Calculated properties

hybrid DFT (HSE06) run on CdZn2Te3 [Cc] finished: valence band complexity factor Nv*K* from HSE06 = 1.6, hole mass mh along the lowest-mass direction with the HSE06 hybrid functional = 0.47 m0, largest eigenvalue of the HSE06 hole effective mass tensor = 0.51 m0, smallest HSE06 direct gap between the top two valence bands near the band edge = 0.01 eV, assured Nv*K* for holes (HSE06) = 1.6, assured hole density-of-states effective mass (HSE06) = 0.68 m0
hybrid DFT (HSE06) run on CdAsP [I212121] finished: valence band complexity factor Nv*K* from HSE06 = 2.0, hole mass mh along the lowest-mass direction with the HSE06 hybrid functional = 0.36 m0, largest eigenvalue of the HSE06 hole effective mass tensor = 0.83 m0, smallest HSE06 direct gap between the top two valence bands near the band edge = 0.51 eV, assured Nv*K* for holes (HSE06) = 1.0, assured hole density-of-states effective mass (HSE06) = 0.27 m0
hybrid DFT (HSE06) run on BeGa2S4 [I-42m] finished: valence band complexity factor Nv*K* from HSE06 = 1.2, hole mass mh along the lowest-mass direction with the HSE06 hybrid functional = 1.15 m0, largest eigenvalue of the HSE06 hole effective mass tensor = 1.15 m0, smallest HSE06 direct gap between the top two valence bands near the band edge = 0.04 eV, assured Nv*K* for holes (HSE06) = 1.2, assured hole density-of-states effective mass (HSE06) = 1.33 m0
hybrid DFT (HSE06) run on chalcopyrite MgSiAs2 [I-42d] finished: valence band complexity factor Nv*K* from HSE06 = 0.9, hole mass mh along the lowest-mass direction with the HSE06 hybrid functional = 0.25 m0, largest eigenvalue of the HSE06 hole effective mass tensor = 0.53 m0, smallest HSE06 direct gap between the top two valence bands near the band edge = 0.20 eV, assured Nv*K* for holes (HSE06) = 0.9, assured hole density-of-states effective mass (HSE06) = 0.36 m0
hybrid DFT (HSE06) run on rhombohedral GeTe finished: valence band complexity factor Nv*K* from HSE06 = 8.5, hole mass mh along the lowest-mass direction with the HSE06 hybrid functional = 0.18 m0, largest eigenvalue of the HSE06 hole effective mass tensor = 0.25 m0, smallest HSE06 direct gap between the top two valence bands near the band edge = 1.54 eV, assured Nv*K* for holes (HSE06) = 8.5, assured hole density-of-states effective mass (HSE06) = 0.83 m0
hybrid DFT (HSE06) run on ScAsTe [Pnma] finished: valence band complexity factor Nv*K* from HSE06 = 4.4, hole mass mh along the lowest-mass direction with the HSE06 hybrid functional = 0.21 m0, largest eigenvalue of the HSE06 hole effective mass tensor = 1.62 m0, smallest HSE06 direct gap between the top two valence bands near the band edge = 0.00 eV, assured Nv*K* for holes (HSE06) = 4.4, assured hole density-of-states effective mass (HSE06) = 0.97 m0
hybrid DFT (HSE06) run on orthorhombic BeSiN2 finished: valence band complexity factor Nv*K* from HSE06 = 1.6, hole mass mh along the lowest-mass direction with the HSE06 hybrid functional = 0.90 m0, largest eigenvalue of the HSE06 hole effective mass tensor = 2.53 m0, smallest HSE06 direct gap between the top two valence bands near the band edge = 0.01 eV, assured Nv*K* for holes (HSE06) = 1.6, assured hole density-of-states effective mass (HSE06) = 2.14 m0
hybrid DFT (HSE06) run on CuAu-ordered In0.5Al0.5As finished: valence band complexity factor Nv*K* from HSE06 = 0.7, hole mass mh along the lowest-mass direction with the HSE06 hybrid functional = 0.32 m0, largest eigenvalue of the HSE06 hole effective mass tensor = 0.58 m0, smallest HSE06 direct gap between the top two valence bands near the band edge = 0.12 eV, assured Nv*K* for holes (HSE06) = 0.7, assured hole density-of-states effective mass (HSE06) = 0.31 m0